Formula, Symmetry, Case, Theory, Remark, Result
NiSi, "Pnma, orthorhombic", "interstitial B diffusion, highest-lying saddle-point configuration for boron migration in the [100] direction, with 3 Si and 3 Ni beside the migrating atom", r²SCAN, -, lower vibrational energy ħω of B perpendicular to the migration path (host atoms fixed) 74 meV; energy ħω of the higher of the two B modes transverse to the diffusion path (frozen lattice) 100 meV
TiC, "Fm-3m, cubic", "interstitial B diffusion, at the highest-energy saddle point for 3D diffusion, B coordinated by 2 C", r²SCAN, -, lower vibrational energy ħω of B perpendicular to the migration path (host atoms fixed) 121 meV; energy ħω of the higher of the two B modes transverse to the diffusion path (frozen lattice) 144 meV
TiAl, "P4/mmm, tetragonal", "B interstitial defect, most stable position, B coordination: 2 Al + 4 Ti", r²SCAN, "run without spin, though r2SCAN would give the crystal moments", lowest of the three local vibrational mode energies of B (host atoms fixed) 81 meV; second-lowest of the three local vibrational mode energies of B (host atoms fixed) 81 meV; highest vibrational mode energy ħω of B (host atoms fixed) 84 meV
RhAl, "Pm-3m, cubic", "bound B–vacancy pair, with the vacancy on the Al site,, B with 4 Rh and 1 Al neighbors", r²SCAN, -, lowest of the three local vibrational mode energies of B (host atoms fixed) 33 meV; second-lowest of the three local vibrational mode energies of B (host atoms fixed) 48 meV; highest vibrational mode energy ħω of B (host atoms fixed) 48 meV
TiSi2, "Fddd, orthorhombic", "interstitial B diffusion, highest saddle point for 3D diffusion, B coordinated by 4 Si and 1 Ti, host Si displaced from lattice sites", r²SCAN, -, lower vibrational energy ħω of B perpendicular to the migration path (host atoms fixed) 61 meV; energy ħω of the higher of the two B modes transverse to the diffusion path (frozen lattice) 94 meV
Ir, "Fm-3m, cubic", "B interstitial defect, most favorable position, B 6-fold coordinated by Ir", r²SCAN, -, lowest of the three local vibrational mode energies of B (host atoms fixed) 87 meV; second-lowest of the three local vibrational mode energies of B (host atoms fixed) 87 meV; highest vibrational mode energy ħω of B (host atoms fixed) 87 meV
WSi2, I4/mmm, "B migration by the interstitial mechanism, at the highest saddle for diffusion along [001], B next to 4 Si and 2 W", r²SCAN, -, lower vibrational energy ħω of B perpendicular to the migration path (host atoms fixed) 86 meV; energy ħω of the higher of the two B modes transverse to the diffusion path (frozen lattice) 90 meV
Al3Sc, "Pm-3m, cubic", "B interstitial defect, most stable position, B coordination: 4 Al + 2 Sc", r²SCAN, -, lowest of the three local vibrational mode energies of B (host atoms fixed) 77 meV; second-lowest of the three local vibrational mode energies of B (host atoms fixed) 81 meV; highest vibrational mode energy ħω of B (host atoms fixed) 81 meV